Nb2Co2GaBi (space group I-42d) was studied in vdW-DF2, where its directionally averaged hole effective mass (harmonic mean) equals 0.765 m_0. Within DFT-r2SCAN, Li2InBiBr6 (space group R-3) is found to have a directionally averaged hole effective mass (harmonic mean) of 0.561 m_0, a Voigt–Reuss–Hill shear modulus of 7.14 GPa, a polycrystalline Young's modulus (Hill) of 18.33 GPa, a νH of 0.284 and a vL (polycrystal) of 2.411 km s⁻¹. Rb2TiWN4 (space group I-4) (+1% biaxial strain in the (001) plane) was studied in DFT-PBEsol, where its directionally averaged hole effective mass (harmonic mean) equals 0.678 m_0, its strain energy equals 1.024 meV atom⁻¹ and its average in-plane stress (σxx + σyy)/2 (tensile > 0) equals 0.885 GPa. CaZn2O3 (space group P3m1) (at 3 GPa) was studied in DFT (LDA) (remark: doubtful), where its directionally averaged hole effective mass (harmonic mean) equals 1.161 m_0. Within AM05, WSnO4 (space group P2_13) is found to have a directionally averaged hole effective mass (harmonic mean) of 4.410 m_0. Within rVV10, C4H5N3O2 (space group P1) (at 8 GPa) is found to have a directionally averaged hole effective mass (harmonic mean) of 1.249 m_0. C13H6F3I2N (space group P2_12_12_1) (at 4 GPa) was studied in rVV10 (remark: doubtful: the cell isn't fully relaxed), where its directionally averaged hole effective mass (harmonic mean) equals 1.280 m_0. Within DFT-PBEsol, Ca3PbSe4 (space group P4/mmm) is found to have a directionally averaged hole effective mass (harmonic mean) of 0.150 m_0, a Voigt–Reuss–Hill shear modulus of 31.85 GPa, a polycrystalline Young's modulus (Hill) of 79.52 GPa, a second-order elastic constant C11 of 94.63 GPa and a second-order elastic constant C12 of 46.09 GPa.